Simulation summary

thermally activated atomic layer deposition of Ir on iridium (111) from Ir(hexafluoroacetylacetonato)(CO)2, O2 and NH3 dosed in that order, doses: 10 Pa for 2 s then 100 Pa for 10 s then 100 Pa for 10 s, with 5 s purges, hfac: hexafluoroacetylacetonate by a mean-field microkinetic model on r2SCAN+rVV10//rev-vdW-DF2 (worse than guessing on published processes) (remark: this model missed its lab check; the model has no sink for the precursor's carbon, so any that stays limits growth; near this end, the cycles swing, perhaps falsely, and their mean is taken) → ALD window start temperature (temperature scan 50 to 400 °C) 300 °C